Computed values

crystal	space group	theory	result
MgSnO<sub>3</sub> (magnesium metastannate)	Cm	MACE-MPA-0 (machine-learned potential)	E<sub>form</sub> -2.05 eV atom⁻¹
Ag<sub>2</sub>Au<sub>2</sub>TeSe	Amm2	SevenNet-0 (machine-learned potential)	VRH shear modulus G 6.01 GPa; VRH-averaged elastic modulus E 16.83 GPa